DFT results

## H-terminated Si(111) (initially one H per surface Si) with 7.8 H atoms per nm² replaced by Br, recoil ejection of SiBr from the surface, single 16.16 eV recoil event, entire SiBr fragment knocked perpendicularly away from the surface, initially held by 3 Si–Si bonds with its Si atom 2.23 Å lower than the highest atom, lateral cell area 1.15 nm², 0 K
r²SCAN molecular dynamics results
SiBr displacement along the outward normal at t = 81.03 fs: 3.54 Å
SiBr displacement along the outward normal at t = 95.47 fs: 4.05 Å
SiBr displacement along the outward normal at t = 110.36 fs: 4.56 Å